DFT results

At the r²SCAN+rVV10 level, TiCl4 adsorbed on a-TiO2 (4.1 OH/nm²) (A = 1.46 nm² per cell) (remark: one patch of a glass that a learned potential made; the adsorbed molecule has a nearly broken bond) shows a shortest distance from the molecule's Ti to the surface's O of 2.02 Å, a shortest distance from the molecule's Cl to the surface's Ti of 2.48 Å, an adsorption-induced elongation of the molecule's longest-stretched Ti-Cl bond of 22 % and a Bader charge of the adsorbate of -0.09 e. At the B2GP-PLYP-D3(BJ)//ωB97X-D3(BJ) level, the gas-phase dissociation MeNH2 → CH3 + NH2 (parent molecule: methylamine) (remark: not checked against measurements) shows a ΔE_diss(0 K) of 3.46 eV. At the r²SCAN level, the 17 O atoms (those within 4 Å of the defect) at an O vacancy holding two H (charge 0; as two H on metals; the missing O was bonded to 1 In and 2 Ga; nearest metals Ga at 1.8 Å, In at 2.1 Å, Ga at 2.5 Å, Zn at 3.3 Å and Ga at 3.4 Å) in amorphous InGaZnO_x (In/Ga/Zn molar ratio 2/3/1) (remark: not checked against measurements; a learned potential made the glass) shows an average defect-induced change in the initial-state O 1s binding energy of the same atoms of -0.01 eV. According to PW6B95-D3(BJ)//ωB97X-D3(BJ), the gas-phase oxidative addition CuCl + HI → CuHClI (remark: the same calculation in ωB97M-V missed its lab check on activation energies) has a ΔH‡(298 K) relative to separated reactants on the triplet surface of 211.4 kJ/mol. According to PBEsol ΔSCF on r²SCAN+rVV10 geometries, an N atom (in C6H18N3Ti; bonded to 2 C and Ti) of the adsorbed product of the step Ti(NMe2)4 → Ti(NMe2)3* + NMe2* on bare Ru(0001) (coverage 0.99 per nm²) (remark: its lab check passed, but had no case like this; the product may have lower forms; the hole is probably overscreened in this small cell) has an EB(N 1s) (EF = 0, calibrated to one experimental line) of 397.93 eV. At the r²SCAN level, a Zn atom (bonded to 4 O; to 5 O without the defect; 2.22 Å from the defect) at an O vacancy (charge 0; the missing O was bonded to 2 In and 2 Zn; nearest metals In at 1.7 Å, In at 2.2 Å, Zn at 2.2 Å, Zn at 2.6 Å and In at 3.4 Å) in amorphous InGaZnO_x (In/Ga/Zn molar ratio 4/2/3) (remark: not checked against measurements; a learned potential made the glass; with the core hole its sign may differ) shows an initial-state chemical shift of the Zn 1s binding energy from its mean in the defect-free film of 0.28 eV and an initial-state contribution to the Zn 1s binding energy shift, referenced to the same atom with no defect present of 0.49 eV. According to ωB97M-V/SMD//B3LYP-D4 with no outer waters, the dication [Ru(C2H7NO)(H2O)4]²⁺ in water (octahedral, singlet, ligand bound by 1 alcohol OH and 1 amine N, protonated at coordinated alcohol O; ligand, in any protonation state: ethanolamine) has a WBI(Ru–N_amine) of 0.45, a Wiberg bond order from Ru to the ligand's alcohol OH of 0.30, a WBI_min(Ru–OH2) of 0.24 and a largest Wiberg index between ruthenium and any aqua ligand of 0.29. According to PBEsol on rescaled r²SCAN geometries, F bound to the Al vacancy in AlNi3 [Pm-3m] (F coordinated by 1 Al and 2 Ni, one Ni displaced from its site onto the Al sublattice, vacancy formation energy included, F referenced to F2 gas and removed Al to elemental Al) (remark: not checked against measurements; run without spin, though r2SCAN would give the crystal moments) has a solution energy without ZPE correction of 2.32 eV and a solution energy including r2SCAN zero-point energy of 2.32 eV. According to r²SCAN+rVV10, vacancy-compensated Sc-doped Pca2₁ Hf0.5Zr0.5O2, Sc on 6.25% of cation sites and vacancies on 1.56% of O sites (on a (001) polar-phase template at 0% epitaxial strain, in its own energetically favored orientation, one Hf15Zr15Sc2O63 quasirandom configuration) (remark: not checked against measurements) has an energy relative to the polar o-phase (Pca2_1) film of 0.0 meV per formula unit. According to transition-state theory on r²SCAN+rVV10, (dimethylamino)trimethylsilane adsorbed on TiN(111) fully covered by NH groups sitting where the next N atoms would be (cell footprint 0.93 nm², gas pressure set to 10 Pa) (remark: not checked against measurements) has a log10 θeq of the intact molecule at 250 °C, neglecting reactions of -7.9. At the HSE06 on r²SCAN geometries level, an O atom (bonded to 3 In; 2.94 Å from the defect) at an O vacancy (charge +2; the missing O was bonded to 2 In, 1 Ga and 1 Zn; nearest metals In at 2.3 Å, In at 2.3 Å, Zn at 2.5 Å, Ga at 2.9 Å and Ga at 3.2 Å) in glassy InGaZnO4 (remark: such values missed their lab check; a learned potential made the glass) shows a ¹⁷O NMR quadrupolar coupling parameter C_Q of 5.59 MHz. According to r²SCAN, amorphous Al_1Sn_2Zn_4O_x (remark: a learned potential made the glass; not checked against measurements) has a share of linked metal-oxygen polyhedra that share a corner of 79 %, a share of linked metal-oxygen polyhedra that share an edge of 21 % and a share of linked metal-oxygen polyhedra that share a face of 0 %. According to LAK on r²SCAN geometries, an In atom (bonded to 5 O; 3.92 Å from the defect) at an O vacancy holding two H (charge +2; as one H on metal and a hydroxyl; the missing O was bonded to 4 In; nearest metals In at 2.0 Å, In at 2.1 Å, In at 2.7 Å, In at 2.8 Å and In at 3.8 Å) in glassy In2O3 (remark: such values missed their lab check, which had only other elements; a learned potential made the glass) has a ¹¹⁵In NQCC (C_Q) of -250 MHz. According to GGA-PBEsol, rutile-type TiO2 with 2 Hf substituted for Ti per 8 formula units (single SQS, zero stress, space group P1, ideal rutile axes with a ≤ b) (remark: the same calculation in PBEsol on the r2SCAN+rVV10 structure missed its lab check) has an ion-clamped dielectric constant in the a direction of 6.28, a high-frequency dielectric constant along b of 6.29 and an ε∞ (E ∥ c) of 7.47. According to PBEsol ΔSCF on r²SCAN geometries, an O atom (bonded to 2 Ti at 1.99 to 2.14 Å and 2 Zr at 2.17 to 2.23 Å; 1.8 Å into the monoclinic ZrO2(010) from the electrode's outer plane) in a stack of TiN(001)/monoclinic ZrO2(010)/TiN(001) capacitor with excess oxygen (5.5 atoms/nm²) (remark: atoms' shifts narrowly missed their lab check; one small model of the interface; the shift's zero is unsure by a few tenths of an eV) has an O 1s core-level shift with respect to the mean binding energy 3–5.5 Å from the metal in m-ZrO2(010) of -0.23 eV, an initial-state (IS) core-level shift ΔEIS of O 1s, with the mean binding energy 3 to 5.5 Å away from the metal in monoclinic ZrO2(010) taken as zero of 0.24 eV and a core-hole screening contribution to the O 1s binding-energy shift, referenced to the mean line in monoclinic ZrO2(010) between 3 and 5.5 Å from the metal of -0.47 eV. At the PBEsol on HSE06 geometries level, a B–vacancy defect pair (B(Ga)–V(Ga)) in GaN (charge 0, spin 3/2, about C1 symmetry, nucleus: Ga with 4 N at 1.93 to 1.99 Å, 1.99 Å from the atom with the most spin) shows a CQ(⁶⁹Ga) of 14.7 MHz and an atomic spin population (Voronoi partitioning) of -0.004 electrons.